Simulation summary

NbTaN2 [Pmma, No. 51], under uniaxial strain of +1% in the [010] direction, other dimensions fixed | LAK | density of states within about 0.2 eV of the Fermi level 0.147 states/eV per atom